Zn2MgSr (space group Amm2) by PBEsol → ΔEf -0.1 eV/atom
TlCdAs3O6 (space group R3) by MACE-MPA-0 (machine-learned potential) → ΔEf -1.2 eV/atom
Sc2Ga2BN5 (space group Imm2) by r2SCAN → ΔEf -0.9 eV/atom
Al3Ga2 (space group R-3m) by r²SCAN+SOC → ΔEf 0.1 eV/atom
W2TaN3 (space group P31m) by PET-OMAD-S (machine-learned potential) → ΔEf -0.4 eV/atom
Sn2Pb3Se2Te3 (space group R3m) by optB88-vdW (remark: doubtful: it includes the strain energy of another functional's geometry) → ΔEf -0.4 eV/atom
ZrSrSi2O7 (space group C2) by SevenNet-l3i5 (machine-learned potential) → ΔEf -3.0 eV/atom
La2CuAgPt4Zn4 (space group P2/m) by LDA (remark: doubtful: it includes the strain energy of another functional's geometry) → ΔEf -0.6 eV/atom